| Compound | Symmetry | Case | Theory | Result |
|---|---|---|---|---|
| PdPtGe₂ | Pmc2₁ | (0 1 0) surface, t_film = 12.3 Å | PET-OMat-S (machine-learned potential) | surface energy per unit area 1.34 J/m2 |
| CdHg2ZnS4 | Cm | (010) surface, 10.3 Å film | DFT-PBE | EA 4.70 eV |